Computed values

* slab model of the orthorhombic Pca21 Hf₀.₅Zr₀.₅O₂ (100) surface (free-standing, 6 cation layers), polar axis along c, alternating Hf/Zr layers, 2 extra O per 26 Å² on each face, bound as peroxide: r²SCAN+rVV10 (remark: not checked against measurements) cation layer 1–2 spacing change vs. bulk (layer 1 at the positive polar face) 0.1 %, cation layer 2–3 spacing change vs. bulk (layer 1 at the positive polar face) 0.6 %, cation layer 3–4 spacing change vs. bulk (layer 1 at the positive polar face) 0.4 %, cation layer 4–5 spacing change vs. bulk (layer 1 at the positive polar face) 0.6 %, cation layer 5–6 spacing change vs. bulk (layer 1 at the positive polar face) 0.5 %
* a free-standing (101) film of 8 cation layers cut from polar orthorhombic (Pca21) HfO2, polar axis c, at +1.5% biaxial strain, bare: r²SCAN+rVV10 (remark: this method missed its lab check; it may have no barrier to the lower form; only metastable) cation layer 1–2 spacing change vs. bulk (layer 1 at the positive polar face) -28.3 %, cation layer 2–3 spacing change vs. bulk (layer 1 at the positive polar face) 15.4 %, cation layer 3–4 spacing change vs. bulk (layer 1 at the positive polar face) -7.7 %, cation layer 4–5 spacing change vs. bulk (layer 1 at the positive polar face) 1.8 %, cation layer 5–6 spacing change vs. bulk (layer 1 at the positive polar face) 1.6 %, cation layer 6–7 spacing change vs. bulk (layer 1 at the positive polar face) 7.4 %
* antipolar Pbca ZrO₂ (100) slab in vacuum (6 cation layers), orientation given for a 10.1 × 5.3 × 5.1 Å bulk cell, each surface carrying 1 adsorbed NH₃ per 27 Å²: r²SCAN+rVV10 (remark: not checked against measurements) interlayer relaxation between cation layers 1 and 2 relative to the bulk (numbered from the surface, averaged over both faces) -1.8 %, interlayer relaxation between cation layers 2 and 3 relative to the bulk (numbered from the surface, averaged over both faces) 0.2 %, interlayer relaxation between cation layers 3 and 4 relative to the bulk (numbered from the surface, averaged over both faces) -0.2 %